First-principles data

| formula | space group | method | fully quasi-harmonic mean linear thermal expansivity at T = 300 K computed with r2SCAN [×10⁻⁶ K⁻¹] | r²SCAN fraction of the positive part of CTE(300 K) compensated by modes with γi < 0 [%] |
|---|---|---|---|---|
| NiZrB₂O₆ | R-3 | r²SCAN | 5.8 | 1 |